Computed values

| crystal | symmetry | case | theory | result | measured |
|---|---|---|---|---|---|
| orthorhombic Ga3AsN2 | Cmc21, #36 | - | r2SCAN meta-GGA | cell length a 10.37 Å; unit-cell edge length b 5.937 Å; length of lattice vector c 5.601 Å | - |
| trigonal Zr2TiN3 | P-3m1, #164 | hafnium substituting for zirconium, dopant: Hf, 25% | GGA-PBEsol | cell length a 3.144 Å; length of lattice vector c 7.654 Å | - |
| hexagonal WN | P63mc, #186 | - | GGA-PBEsol | cell length a 2.887 Å; length of lattice vector c 6.399 Å; ρ 14.22 g/cm^3; mean distance to the closest neighbouring atom 1.986 Å; minimum distance between any two atoms 1.986 Å | WN (phase not stated): density 15940 kg/m³ |
| monoclinic ZnCd3S4 | Cm, #8 | - | r2SCAN meta-GGA | cell length a 15.06 Å; unit-cell edge length b 4.059 Å; length of lattice vector c 7.066 Å | - |
| moissanite-6H (SiC) | - | arsenic substituting for carbon (site 2 of 3), dopant: As, 4.17% | GGA-PBEsol | cell length a 3.109 Å; length of lattice vector c 15.26 Å; average distance from the dopant site to its 4 nearest neighbors 2.213 Å; change in average atomic volume 3.066 % | - |
| zinc-blende GaP | F-43m | - | GGA-PBE | cell length a 5.505 Å | a = 5.45 Å (300 K) |
| tetragonal Pb2AlNbO6 | P4/mmm, #123 | fluorine substituting for oxygen (next to 2 Al), dopant: F, 16.7% | GGA-PBEsol | cell length a 3.977 Å; length of lattice vector c 7.790 Å; average distance from the dopant site to its 2 nearest neighbors 1.990 Å; change in average atomic volume 1.626 % | - |
| triclinic MoSSe | P-1, #2 | tin substituting for molybdenum (site 1 of 2), site fraction 1/8 | PBE+D3(BJ) | cell length a 3.284 Å; unit-cell edge length b 5.682 Å; length of lattice vector c 12.74 Å; average distance from the dopant site to its 6 nearest neighbors 2.600 Å; change in average atomic volume 3.585 % | - |
| trigonal WNbS2Se2 | P3m1, #156 | - | PBE+D3(BJ) | cell length a 3.285 Å; length of lattice vector c 12.34 Å | - |
| monoclinic GeSiN2O | Cm, #8 | - | GGA-PBEsol | cell length a 10.20 Å; unit-cell edge length b 2.983 Å; length of lattice vector c 4.781 Å; ρ 3.722 g/cm^3; mean distance to the closest neighbouring atom 1.704 Å; lattice angle β of the conventional cell 117.4 deg | - |
| SnS2 | - | arsenic substituting for sulfur in a sheet, site fraction 1/24 | GGA-PBE | cell length a 3.701 Å; geometric thickness (center to center of the outermost atoms) 3.249 Å; average distance from the dopant site to its 3 nearest neighbors 2.749 Å; relative change in area per atom 0.108 % | - |
| hexagonal TiMoSe4 | P-6m2, #187 | iodine substituting for selenium (next to 3 Mo), site fraction 1/16 | PBE+D3(BJ) | cell length a 3.365 Å; length of lattice vector c 12.55 Å; average distance from the dopant site to its 3 nearest neighbors 2.733 Å; change in average atomic volume 1.108 % | - |